When interstitial O at the Σ7 (321)[-111] symmetric tilt grain boundary in CsCl-type NiAl (one solute atom per 0.92 nm²) is calculated with RPBE (remark: not checked against measurements), the interstitial segregation energy from bulk NiAl at the lowest-energy segregation site (negative if exothermic) is -1.34 eV.